Q: What does r2SCAN-D4/SMD//B3LYP-D4 give for peracetic acid oxidation of the Ge-H bond of the germanium model cluster Ge(GeH$_{3}$)$_{2}$F-H in water (microsolvated by 3 additional H2O, c(etchant) = 1 mol/L, oxidation in multiple steps) (remark: this method missed its lab check; B3LYP-D4 and ωB97M-V disagree, so the saddle may be misplaced; ωB97M-V's barriers for Ge and SiGe are far above those from measured etch rates)?
A: The Gibbs energy barrier at 25 °C (largest rise from the reactants or any minimum reached first) is 61.1 kJ/mol and the log10 of the Eyring rate per bond in s⁻¹ (25 °C, 1 mol/L of etchant) is 2.1.

Task: estimate the LC-ωPBE-D3(BJ)/SMD//B3LYP-D4 result for the aqueous cleavage of the Si-N bond of SiH-NH at a corner of the cage Si4(NH)6, whose other corners bear H (a cluster model of silicon nitride) by water (+3 explicit H2O, pure H2O, associative) (remark: this method missed its lab check; ωB97M-V's Si-N barriers are far below those from measured etch rates).
Answer: Gibbs energy barrier at 25 °C (largest rise from the reactants or any minimum reached first) 76.5 kJ/mol and log10 of the Eyring rate per bond in s⁻¹ (25 °C, in pure water) -0.6

Task: estimate the LC-ωPBE-D3(BJ)/SMD//B3LYP-D4 result for the hydrolysis of Si(OSiH$_{3}$)$_{2}$(OH)-NHSiH$_{3}$ (a SiON cluster model) at the Si-N bond by liquid water (+3 explicit H2O, pure H2O, associative) (remark: this method missed its lab check; ωB97M-V's Si-N barriers are far below those from measured etch rates).
Answer: Gibbs energy barrier at 25 °C (largest rise from the reactants or any minimum reached first) 81.2 kJ/mol and log10 of the Eyring rate per bond in s⁻¹ (25 °C, in pure water) -1.4

Q: What does PBE0-D3(BJ)/SMD//B3LYP-D4 give for the aqueous etch step in which HF breaks the Si-N bond of Si(OH)$_{2}$-NH in silicon nitride modeled as the ring cluster Si(OH)$_{2}$NH(SiH$_{2}$NH)$_{2}$ (3 additional explicit H₂O, etchant at 1 mol L⁻¹, associative reaction path) (remark: this method missed its lab check; ωB97M-V's Si-N barriers are far below those from measured etch rates)?
A: The Gibbs energy barrier at 25 °C (largest rise from the reactants or any minimum reached first) is 44.6 kJ/mol and the log10 of the Eyring rate per bond in s⁻¹ (25 °C, 1 mol/L of etchant) is 5.0.

Q: What does ωB97M-V/C-PCM//B3LYP-D4 give for the aqueous cleavage of the Ga-O bond of Ga(OH)2(H2O)-OSn(OH)3 (a cluster model of an oxide of In, Ga, Zn or Sn, such as IGZO or ITO) by acid hydrolysis with H3O⁺ (3 further explicit waters, etchant at 1 mol/L, hydrolysis) (remark: this method missed its lab check; the metal has fewer neighbors than in many solids, so may react far more easily than its film; the metal may hold too few waters; ωB97M-V's barriers on metals are below measured ones; forms with a further bridge, which can be much lower, were left out)?
A: The Gibbs energy barrier at 25 °C (largest rise from the reactants or any minimum reached first) is 64.2 kJ/mol and the log10 of the Eyring rate per bond in s⁻¹ (25 °C, 1 mol/L of etchant) is 1.5.

Q: What does PBE0-D3(BJ)/SMD//B3LYP-D4 give for the aqueous cleavage of the In-N bond of In(OH)F(H2O)-NHIn(OH)2(H2O) (a cluster model of InN) by HCl (3 further explicit waters, etchant at 1 mol/L, its parts already together, a path on which the metal first binds the new group) (remark: this method missed its lab check; the metal has fewer neighbors than in many solids, so may react far more easily than its film; the metal may hold too few waters; ωB97M-V's barriers on metals are below measured ones; forms with a further bridge, which can be much lower, were left out)?
A: The Gibbs energy barrier at 25 °C (largest rise from the reactants or any minimum reached first) is 65.9 kJ/mol and the log10 of the Eyring rate per bond in s⁻¹ (25 °C, 1 mol/L of preassociated etchant) is 1.2.

Q: What does DLPNO-CCSD(T)/CBS//B3LYP-D4 plus ωB97M-V/SMD solvation give for the aqueous cleavage of the B-N bond of B(OH)2-NHB(NH2)2 (a cluster model of boron nitride) by water (+3 explicit H2O, pure H2O, associative) (remark: this method missed its lab check)?
A: The Gibbs energy barrier at 25 °C (largest rise from the reactants or any minimum reached first) is 101.3 kJ/mol and the log10 of the Eyring rate per bond in s⁻¹ (25 °C, in pure water) is -5.0.

Task: estimate the ωB97M-V/C-PCM//B3LYP-D4 result for the aqueous cleavage of the Si-N bond of Si(SiH3)(NH2)2-NHSiH3 (a cluster model of silicon-rich nitride) by water (helped by H3PO4) (with 3 extra explicit water molecules and 1 M etchant, via an associative route other than the lowest route identified) (remark: this method missed its lab check; ωB97M-V's Si-N barriers are far below those from measured etch rates).
Answer: Gibbs energy barrier at 25 °C (largest rise from the reactants or any minimum reached first) 76.1 kJ/mol

Task: estimate the ωB97M-V/C-PCM//B3LYP-D4 result for the aqueous cleavage of the Si-Si bond of SiH3-SiH3 (a cluster model of silicon) by water (helped by HF) (3 additional explicit water molecules, 1 M etchant, direct pathway without adduct formation) (remark: this method missed its lab check).
Answer: Gibbs energy barrier at 25 °C (largest rise from the reactants or any minimum reached first) 147.5 kJ/mol and log10 of the Eyring rate per bond in s⁻¹ (25 °C, 1 mol/L of etchant) -13.0

Q: What does ωB97M-V/C-PCM//B3LYP-D4 give for the aqueous cleavage of the Si-F bond of Si(OH)3-F by water (helped by F⁻) (3 additional explicit H₂O, etchant at 1 mol L⁻¹, associative reaction path) (remark: this method missed its lab check)?
A: The Gibbs energy barrier at 25 °C (largest rise from the reactants or any minimum reached first) is 57.3 kJ/mol and the log10 of the Eyring rate per bond in s⁻¹ (25 °C, 1 mol/L of etchant) is 2.8.

Task: estimate the ωB97M-V/SMD//B3LYP-D4 result for Ga–Sb bond cleavage in Ga(OH)$_{2}$(H$_{2}$O)-SbH$_{2}$ (a cluster model of GaSb) by HF in aqueous solution (1 M etchant, 3 more waters treated explicitly, direct channel with no intermediate adduct, distinct from the lowest-lying path found) (remark: this method missed its lab check; the metal has fewer neighbors than in many solids, so may react far more easily than its film; the metal may hold too few waters; ωB97M-V's barriers on metals are below measured ones).
Answer: Gibbs energy barrier at 25 °C (largest rise from the reactants or any minimum reached first) 126.6 kJ/mol

Task: estimate the PBE0-D3(BJ)/SMD//B3LYP-D4 result for the breaking of the Si-N bond by F⁻(aq) in silicon nitride modeled as the cluster Si(NH$_{2}$)$_{2}$F-NHSiH$_{3}$ (6 additional explicit H₂O, etchant at 1 mol L⁻¹, associative reaction path) (remark: this method missed its lab check; probably overstates the barrier, as another protonated group would leave first; ωB97M-V's Si-N barriers are far below those from measured etch rates).
Answer: Gibbs energy barrier at 25 °C (largest rise from the reactants or any minimum reached first) 62.4 kJ/mol and log10 of the Eyring rate per bond in s⁻¹ (25 °C, 1 mol/L of etchant) 1.9

Task: estimate the LC-ωPBE-D3(BJ)/SMD//B3LYP-D4 result for the aqueous cleavage of the In-P bond of In(OH)2(H2O)-PH2 (a cluster model of InP) by water (3 further explicit waters, in pure water, hydrolysis) (remark: this method missed its lab check; rough, as its top isn't a saddle; the metal has fewer neighbors than in many solids, so may react far more easily than its film; the metal may hold too few waters; ωB97M-V's barriers on metals are below measured ones).
Answer: Gibbs energy barrier at 25 °C (largest rise from the reactants or any minimum reached first) 95.3 kJ/mol and log10 of the Eyring rate per bond in s⁻¹ (25 °C, in pure water) -3.9

Q: What does r2SCAN-D4/SMD//B3LYP-D4 give for the aqueous cleavage of the Si-O bond of Si(CH3)2(OH)-OSiH3 (a cluster model of a low-k organosilicate) by HF (3 further explicit waters, etchant at 1 mol/L, an alternative to the lowest path found, associative path) (remark: this method missed its lab check)?
A: The Gibbs energy barrier at 25 °C (largest rise from the reactants or any minimum reached first) is 73.5 kJ/mol.

Q: What does ωB97M-V/SMD//B3LYP-D4 give for the aqueous silicon oxynitride etch step in which water breaks the Si-N bond of the model cluster Si(OSiH$_{3}$)$_{3}$-NHSiH$_{3}$ with the help of H$_{3}$PO$_{4}$ (3 additional explicit H₂O, etchant at 1 mol L⁻¹, associative reaction path) (remark: this method missed its lab check; ωB97M-V's Si-N barriers are far below those from measured etch rates)?
A: The Gibbs energy barrier at 25 °C (largest rise from the reactants or any minimum reached first) is 61.8 kJ/mol, the log10 of the Eyring rate per bond in s⁻¹ (25 °C, 1 mol/L of etchant) is 2.0 and the log10 of the second-order Eyring rate constant per bond in L mol⁻¹ s⁻¹ (25 °C, dilute limit) is 2.0.

Task: estimate the LC-ωPBE-D3(BJ)/SMD//B3LYP-D4 result for the aqueous cleavage of the B-O bond of B(OH)2-OPO(OH)2 (a cluster model of borophosphosilicate glass) by acid hydrolysis with H3O⁺ (3 further explicit waters, etchant at 1 mol/L, associative path) (remark: this method missed its lab check; probably too high, as the hydronium must stay beside the bond).
Answer: Gibbs energy barrier at 25 °C (largest rise from the reactants or any minimum reached first) 45.8 kJ/mol and log10 of the Eyring rate per bond in s⁻¹ (25 °C, 1 mol/L of etchant) 4.8